Simulation summary

Nb3Ge2 (P4/mbm) (element: Nb) was studied in r2SCAN, initial state alone, where its average Nb 3d5/2 binding energy in the initial-state approximation equals 203.54 eV and its largest initial-state Nb 3d5/2 core-level shift between any two sites equals 0.30 eV.